{"formula": "ternary skutterudite Rh2Ge3S3", "sg": "R-3, #148", "xc": "r2SCAN meta-GGA", "calculated Kane energy of the transition across the least direct gap [eV]": 1.14}
{"formula": "bismuth thiobromide (BiSBr)", "sg": "P3m1, #156", "xc": "r2SCAN+rVV10", "calculated Kane energy of the transition across the least direct gap [eV]": 0.51, "calculated height of the onset of absorption above the band gap [eV]": 0.10}
{"formula": "Ba2MgMoN4", "sg": "P3121", "xc": "r2SCAN meta-GGA", "calculated Kane energy of the transition across the least direct gap [eV]": 0.06}
{"formula": "GaBaGeH", "sg": "P3m1, #156", "xc": "r2SCAN+rVV10", "calculated Kane energy of the transition across the least direct gap [eV]": 13.61}
{"formula": "TaCa2N3", "sg": "C2/m, #12", "case": "gap: HSE06, wavelength: 589, thickness: 500", "xc": "r2SCAN meta-GGA", "calculated Kane energy of the transition across the least direct gap [eV]": 1.77}
{"formula": "Pd2SCl2", "sg": "I4_1/amd, #141", "xc": "r2SCAN+rVV10", "calculated Kane energy of the transition across the least direct gap [eV]": 0.05, "calculated height of the onset of absorption above the band gap [eV]": 0.29}
{"formula": "K2NaGaP2", "sg": "Ibam", "xc": "r2SCAN+rVV10", "calculated Kane energy of the transition across the least direct gap [eV]": 0.04, "calculated height of the onset of absorption above the band gap [eV]": 0.25}
{"formula": "AcTeBr", "sg": "Pmmn, #59", "xc": "r2SCAN meta-GGA", "calculated Kane energy of the transition across the least direct gap [eV]": 0.00}
{"formula": "caesium peroxide (Cs2O2)", "sg": "Immm, #71", "xc": "r2SCAN meta-GGA", "calculated Kane energy of the transition across the least direct gap [eV]": 0.14}
{"formula": "SrAsBr", "sg": "P2_1/m, #11", "case": "gap: HSE06, wavelength: 589, thickness: 500", "xc": "r2SCAN+rVV10", "calculated Kane energy of the transition across the least direct gap [eV]": 0.00}
{"formula": "K2TiO3", "sg": "Cmcm", "xc": "r2SCAN meta-GGA", "calculated Kane energy of the transition across the least direct gap [eV]": 0.42}
{"formula": "InKBr2", "sg": "R-3m, #166", "xc": "r2SCAN+rVV10", "calculated Kane energy of the transition across the least direct gap [eV]": 1.72}
{"formula": "SrGaSiH", "sg": "P-3m1", "xc": "r2SCAN+D3", "calculated Kane energy of the transition across the least direct gap [eV]": 1.66}
{"formula": "CsBrCl4", "sg": "I4/mcm, #140", "xc": "r2SCAN+rVV10", "calculated Kane energy of the transition across the least direct gap [eV]": 0.00}
{"formula": "barium zinc oxide (BaZnO2)", "sg": "Cmcm, #63", "xc": "r2SCAN meta-GGA", "calculated Kane energy of the transition across the least direct gap [eV]": 0.00}
{"formula": "CaGeN2", "sg": "I-42d", "xc": "r2SCAN meta-GGA", "calculated Kane energy of the transition across the least direct gap [eV]": 3.17}
{"formula": "ordered GeTe0.5Se0.5", "sg": "P6_3mc, #186", "xc": "r2SCAN meta-GGA", "calculated Kane energy of the transition across the least direct gap [eV]": 0.85}
{"formula": "Ba2OTe", "sg": "P4/nmm, #129", "xc": "r2SCAN+rVV10", "calculated Kane energy of the transition across the least direct gap [eV]": 0.00}
{"formula": "SiBr2Cl4", "sg": "C2, #5", "case": "gap: HSE06, wavelength: 366, thickness: 500", "xc": "r2SCAN+rVV10", "calculated Kane energy of the transition across the least direct gap [eV]": 2.58}
{"formula": "Cu2BaO2", "sg": "I4_1/amd, #141", "xc": "r2SCAN meta-GGA", "calculated Kane energy of the transition across the least direct gap [eV]": 0.00}
{"formula": "Cu3K3As2", "sg": "R-3m, #166", "xc": "r2SCAN meta-GGA", "calculated Kane energy of the transition across the least direct gap [eV]": 2.40}
{"formula": "dipotassium peroxide (K2O2)", "sg": "Cmce, #64", "xc": "r2SCAN meta-GGA", "calculated Kane energy of the transition across the least direct gap [eV]": 0.08}
{"formula": "NaTaN2", "sg": "R-3m", "xc": "r2SCAN+rVV10", "calculated Kane energy of the transition across the least direct gap [eV]": 3.90}
{"formula": "vacancy-ordered double perovskite rubidium hexabromoplatinate(IV)", "sg": "Fm-3m, #225", "xc": "r2SCAN+rVV10", "calculated Kane energy of the transition across the least direct gap [eV]": 0.00, "calculated height of the onset of absorption above the band gap [eV]": 0.66}
{"formula": "BaCsAs", "sg": "F-43m, #216", "xc": "r2SCAN+rVV10", "calculated Kane energy of the transition across the least direct gap [eV]": 0.18}
{"formula": "ordered Ba0.5Ca0.5Nb2O4", "sg": "P2_1/m, #11", "case": "gap: HSE06, wavelength: 589, thickness: 500", "xc": "r2SCAN meta-GGA", "calculated Kane energy of the transition across the least direct gap [eV]": 0.27}
{"formula": "AlHS2", "sg": "Cc, #9", "case": "gap: HSE06, wavelength: 589, thickness: 500", "xc": "r2SCAN meta-GGA", "calculated Kane energy of the transition across the least direct gap [eV]": 0.80}
{"formula": "SnCsSb", "sg": "P6_3mc, #186", "xc": "r2SCAN+rVV10", "calculated Kane energy of the transition across the least direct gap [eV]": 1.40, "calculated height of the onset of absorption above the band gap [eV]": 0.28}
{"formula": "tin(II) tungstate (SnWO4)", "sg": "C2/c, #15", "xc": "r2SCAN+rVV10", "calculated Kane energy of the transition across the least direct gap [eV]": 2.05}
{"formula": "ZrZnN2", "sg": "R-3m, #166", "xc": "r2SCAN+D4", "calculated Kane energy of the transition across the least direct gap [eV]": 3.77, "calculated height of the onset of absorption above the band gap [eV]": 0.65}
{"formula": "Li2MgZnN2", "sg": "R3m", "xc": "r2SCAN+rVV10", "calculated Kane energy of the transition across the least direct gap [eV]": 5.24}
{"formula": "ordered In0.5Ga0.5Se", "sg": "R3m, #160", "xc": "r2SCAN+rVV10", "calculated Kane energy of the transition across the least direct gap [eV]": 2.60, "calculated height of the onset of absorption above the band gap [eV]": 0.33}